Simulation summary

According to DFT-r2SCAN, MnZnCuCaSe4 (Pm, monoclinic) has a largest atomic moment of 4.25 μB, a magnetisation of 0.00 T and a lead of parallel spins over the best other order of -108 meV per magnetic atom.
At the r²SCAN+rVV10 level, VOSe (P2_1/m, monoclinic) (remark: the magnetic order is undecided) shows a largest atomic moment of 1.11 μB, a magnetisation of 0.00 T, a size of the spin polarisation at Fermi level of 0.00 % and a lead of parallel spins over the best other order of -2 meV per magnetic atom.
According to DFT-r2SCAN, OsMn3Nb (P2_1, monoclinic) has a largest atomic moment of 3.95 μB, a magnetisation of 0.00 T, a size of the spin polarisation at Fermi level of 4 % and a lead of parallel spins over the best other order of -111 meV per magnetic atom.
At the DFT-r2SCAN level, ScFe2CaN3 (P2_1/m, monoclinic) shows a largest atomic moment of 3.15 μB, a magnetisation of 0.00 T and a lead of parallel spins over the best other order of -243 meV per magnetic atom.